Within HSE06 on r²SCAN geometries, an O atom (bonded to 1 In, 1 Ga and 1 Zn; 1.75 Å from the defect) at interstitial H (charge +1; as a hydroxyl; nearest metals Zn at 2.6 Å, In at 2.6 Å, In at 2.8 Å, Zn at 2.8 Å and Ga at 3.0 Å) in amorphous In-Ga-Zn oxide (In:Ga:Zn = 1:1:2) (remark: such values missed their lab check; a learned potential made the glass) is found to have a C_Q (e²qQ/h) of ¹⁷O of 3.42 MHz.